monoclinic C3NSi2Ti8 in Cm | HSEsol | calculated energy band gap 0.0 eV